[r2SCAN+rVV10] dried a-SiO₂ with strained, exposed Si atoms and 1.4 free OH groups per nm², surface O atom (bonded to H and Si; 0.3 Å below the surface's top heavy atom; one of 2 alike) (remark: one small patch, and a learned potential made the glass; the surface is metastable, as it has a lower form): bond length d(O-H) = 0.96 Å, bond length d(O-Si) = 1.62 Å
[r2SCAN+rVV10] hydroxylated α-Al₂O₃(0001) surface with 15.3 bridging OH groups per nm², surface O atom (bonded to H and 2 Al, and to Al of the adsorbate; donating 2 H bonds to O; 0.2 Å above the adsorbate-free surface's top heavy atom) beside the adsorbed product of the step O-H* + AlMe3 → O-AlMe2* + CH4, at a coverage of 0.73/nm² (remark: the product may have lower forms): bond length d(O-H) = 0.98 Å, minimum bond distance r_min(O–Al) = 1.87 Å, largest bonded O–Al distance = 2.21 Å, O(surface)-Al(adsorbate) bond distance = 1.94 Å, H···O length of the shortest donated hydrogen bond = 1.96 Å